- Sn-alloyed polar Pca2₁ Hf0.5Zr0.5O2 with Sn on 6.25% of cation sites, lattice-matched to the polar phase's (111) plane under 0% biaxial strain, own minimum-energy orientation, cation disorder from a single Hf15Zr15Sn2O64 SQS: HSE06 on r2SCAN+rVV10 geometries (remark: not checked against measurements) energy relative to the polar Pca21 film 0.0 meV per formula unit
- P42/nmc tetragonal Hf0.5Zr0.5O2, Gd on 12.5% of cation sites, compensating O vacancies on 3.12% of O sites, lattice-matched to the polar phase's (111) plane under 0% biaxial strain, own minimum-energy orientation, cation disorder from a single Hf14Zr14Gd4O62 SQS: LDA (remark: the same calculation in r2SCAN+rVV10 missed its lab check; the tetragonal cell is distorted, and is tetragonal only on average; nearer to cubic than to tetragonal) energy relative to the polar Pca21 film -35.8 meV per formula unit
- Hf0.5Zr0.5O2:Er (6.25 cat%) in the monoclinic P21/c phase with compensating V_O on 1.56% of sites, lattice-matched to the polar phase's (111) plane under +2% biaxial strain, own minimum-energy orientation, cation disorder from a single Hf15Zr15Er2O63 SQS: r2SCAN (remark: not checked against measurements) energy relative to the polar Pca21 film -5.7 meV per formula unit
- Hf0.5Zr0.5O2:Ga (12.5 cat%) in the monoclinic P21/c phase with compensating V_O on 3.12% of sites, lattice-matched to the polar phase's (111) plane under 0% biaxial strain, own minimum-energy orientation, cation disorder from a single Hf14Zr14Ga4O62 SQS: r2SCAN+rVV10 (remark: not checked against measurements; the monoclinic phase is strongly distorted) energy relative to the polar Pca21 film 25.2 meV per formula unit
- polar orthorhombic (Pca21) Hf0.5Zr0.5O2 with Lu on 6.25% of the cation sites and compensating vacancies on 1.56% of the O sites, clamped to the polar phase's (001) plane at 0% biaxial strain, in its own lowest orientation, one quasi-random Hf15Zr15Lu2O63 cell: r2SCAN+rVV10 (remark: not checked against measurements) energy relative to the polar Pca21 film 0.0 meV per formula unit
- ZrO2 in the polar orthorhombic phase (space group Pca2_1, No. 29) with uncompensated V_O on 1.56% of O sites, clamping: polar-phase (111) plane at +2% biaxial strain, orientation: lowest in energy for this phase, cell: Zr32O63: r2SCAN+rVV10 (remark: not checked against measurements) energy relative to the polar Pca21 film 0.0 meV per formula unit
- tetragonal (P42/nmc) HfO2 with Y on 12.5% of the cation sites and compensating vacancies on 3.12% of the O sites, clamped to the polar phase's (111) plane at -2% biaxial strain, in its own lowest orientation, one quasi-random Hf28Y4O62 cell: LDA (remark: the same calculation in r2SCAN+rVV10 missed its lab check; the tetragonal cell is distorted, and is tetragonal only on average) energy relative to the polar Pca21 film -32.5 meV per formula unit
- tetragonal (P42/nmc) HfO2 with Y on 6.25% of the cation sites and compensating vacancies on 1.56% of the O sites, clamped to the polar phase's (111) plane at +1% biaxial strain, in its own lowest orientation, one quasi-random Hf30Y2O63 cell: r2SCAN+rVV10 (remark: this method missed its lab check; the tetragonal cell is distorted, and is tetragonal only on average) energy relative to the polar Pca21 film 32.8 meV per formula unit
- ZrO2:Sc (12.5 cat%) in the monoclinic P21/c phase with compensating V_O on 3.12% of sites, lattice-matched to the polar phase's (001) plane under 0% biaxial strain, own minimum-energy orientation, cation disorder from a single Zr28Sc4O62 SQS: HSE06 on r2SCAN+rVV10 geometries (remark: not checked against measurements) energy relative to the polar Pca21 film -46.5 meV per formula unit
- Sn:ZrO2 in the antipolar Pbca phase, 6.25 cation% Sn, lattice-matched to the polar phase's (001) plane under 0% biaxial strain, own minimum-energy orientation, cation disorder from a single Zr30Sn2O64 SQS: r2SCAN (remark: not checked against measurements) energy relative to the polar Pca21 film -5.2 meV per formula unit
- P42/nmc tetragonal HfO2, La on 6.25% of cation sites, compensating O vacancies on 1.56% of O sites, lattice-matched to the polar phase's (111) plane under -2% biaxial strain, own minimum-energy orientation, cation disorder from a single Hf30La2O63 SQS: r2SCAN (remark: the same calculation in r2SCAN+rVV10 missed its lab check; the tetragonal cell is distorted, and is tetragonal only on average) energy relative to the polar Pca21 film 14.8 meV per formula unit
- monoclinic P21/c phase of HfO2 with 3.12% uncompensated vacancies on the O sublattice, clamping: polar-phase (001) plane at -2% biaxial strain, orientation: lowest in energy for this phase, cell: Hf32O62: HSE06 on r2SCAN+rVV10 geometries (remark: not checked against measurements) energy relative to the polar Pca21 film -49.1 meV per formula unit